formula  space group  case  theory  remark  result
Ag-Au-In compound Ag₃Au₃In₂  Pmm2  -  PW91  -  density of states within about 0.4 eV of the Fermi level 0.272 states/eV per atom
Ti3SnS8  P-3m1  -  r2SCAN+rVV10  -  density of states within about 0.4 eV of the Fermi level 0.122 states/eV per atom
Li  Fm-3m  neutral Li interstitial, 36-atom cell  DFT-PBEsol  -  density of states within about 0.4 eV of the Fermi level 0.472 states/eV per atom
Nb2AlN3  C2/m  O substituting for N (next to 3 Al and 3 Nb), 1 in 18  DFT-PBEsol  -  density of states within about 0.4 eV of the Fermi level 0.315 states/eV per atom
Mo₄Se₃Te₅  Pm  In_{Mo} center (site 4 of 4), In doping level: 12.5%  DFT (LDA)  -  density of states within about 0.4 eV of the Fermi level 0.400 states/eV per atom
hafnium titanium silicide HfTiSi₂  Pmn2₁  Zr_{Ti} center, Zr doping level: 12.5%  vdW-DF2  -  density of states within about 0.4 eV of the Fermi level 0.346 states/eV per atom
α-NiS  -  -  DFT (r2SCAN)  -  density of states within about 0.4 eV of the Fermi level 0.674 states/eV per atom
HfZrNbTe6  -  sheet  DFT-PBEsol  doubtful  density of states within about 0.4 eV of the Fermi level 0.472 states/eV per atom
SnSi₄C₂Ge₃  Cm  P_{Ge} center (site 3 of 3), substitution level 1/9  GFN1-xTB (tight binding)  -  density of states within about 0.4 eV of the Fermi level 0.127 states/eV per atom
ZrTiInC  P-6m2  -  PBEsol+SOC  -  density of states within about 0.4 eV of the Fermi level 0.359 states/eV per atom
Cs₂HgGeCl₆  Amm2  Csᵢ× center, supercell of 30 atoms  DFT-PBEsol  -  density of states within about 0.4 eV of the Fermi level 0.054 states/eV per atom
Ga₂CO  R3m  F_{O} center, substitution level 1/7  DFT-PBE  -  density of states within about 0.4 eV of the Fermi level 0.099 states/eV per atom
cubic Laves phase SrPd₂  Fd3̄m  Nᵢ× center, supercell of 24 atoms  DFT-PBE  -  density of states within about 0.4 eV of the Fermi level 0.447 states/eV per atom
iron indium carbide Fe₃InC  Pm3̄m  Al_{In} center, Al doping level: 25%  DFT-PBE  -  density of states within about 0.4 eV of the Fermi level 0.938 states/eV per atom; spin polarisation near the Fermi level -32.51 %; net spin moment of the cell 14.27 μB; largest spin moment on one atom 1.194 μB
Co2Pd  P-3m1  under -1% of biaxial strain in the (0001) plane ({111} on the underlying cubic axes)  PW91  doubtful: the average over energy may be far from the value at the Fermi level itself, and can even change the other way  density of states within about 0.4 eV of the Fermi level 0.987 states/eV per atom; spin polarisation near the Fermi level -58.67 %
C₅Si₇  P3m1  H_{C} center (site 5 of 5), H doping level: 5%  DFT-PBEsol  doubtful: the cells may differ in a second way, such as a distortion that only some of them made, so their differences needn't come from the stated change  density of states within about 0.4 eV of the Fermi level 0.164 states/eV per atom
tungsten molybdenum silicide WMoSi₄  C2/m  v_{W}× center, supercell of 36 atoms  DFT-PBE  -  density of states within about 0.4 eV of the Fermi level 0.128 states/eV per atom
Hf₄CN₃  C2/m  Zr_{Hf} center (next to 1 C and 5 N), Zr doping level: 25%  DFT (r2SCAN)  -  density of states within about 0.4 eV of the Fermi level 0.261 states/eV per atom
Mg-Cu-Ag compound MgCuAg  Imma  -  DFT (r2SCAN)  -  density of states within about 0.4 eV of the Fermi level 0.362 states/eV per atom
Hf₂Ni₈As₃P  Amm2  -  DFT (r2SCAN)  -  density of states within about 0.4 eV of the Fermi level 0.669 states/eV per atom; energy of mixing from HfNi4As2 and HfNi4P2 in the P42/mnm structure 1.977 meV/atom
Si₃CGe₂  Cm  v_{Si}× center (next to 2 C), supercell of 30 atoms  DFT-PBEsol  -  density of states within about 0.4 eV of the Fermi level 0.252 states/eV per atom
HfTiSe₂Te₂  P3m1  -  rev-vdW-DF2  doubtful  density of states within about 0.4 eV of the Fermi level 0.299 states/eV per atom
titanium tantalum carbide TiTaC  Imma  Nb_{Ti} center, substitution level 1/8  DFT-PBE  doubtful: the average over energy may be far from the value at the Fermi level itself, and can even change the other way  density of states within about 0.4 eV of the Fermi level 0.587 states/eV per atom
Y₂PCl₃  P4/mmm  Clᵢ× center, supercell of 24 atoms  DFT (r2SCAN)  -  density of states within about 0.4 eV of the Fermi level 0.109 states/eV per atom
Al2Cu  Pmmm  neutral Al vacancy (next to 8 Al and 4 Cu), 36-atom cell  DFT-PBEsol  -  density of states within about 0.4 eV of the Fermi level 0.343 states/eV per atom
V₂CoNiSiGe  I2₁2₁2₁  -  DFT (r2SCAN)  doubtful  density of states within about 0.4 eV of the Fermi level 0.503 states/eV per atom; spin polarisation near the Fermi level 81.08 %
zirconium titanium nitride ZrTiN₂  P3m1  -  rSCAN  -  density of states within about 0.4 eV of the Fermi level 0.296 states/eV per atom
A15 Nb₃Ge  -  -  DFT-PBE  doubtful  density of states within about 0.4 eV of the Fermi level 1.043 states/eV per atom
CuSn3O4  P4mm  -  r2SCAN+rVV10  -  density of states within about 0.4 eV of the Fermi level 0.195 states/eV per atom
GeSi₄C₄Sn  R3m  B_{C} center (site 3 of 4), B doping level: 8.33%  MS2  -  density of states within about 0.4 eV of the Fermi level 0.069 states/eV per atom
In₃NPAs  P3m1  -  AM05  -  density of states within about 0.4 eV of the Fermi level 0.114 states/eV per atom
Co2Si  Pnma  Cu substituting for Co (site 1 of 2), 1 in 16  DFT-PBEsol  -  density of states within about 0.4 eV of the Fermi level 0.924 states/eV per atom; spin polarisation near the Fermi level -7.55 %; net spin moment of the cell 3.721 μB; largest spin moment on one atom 0.371 μB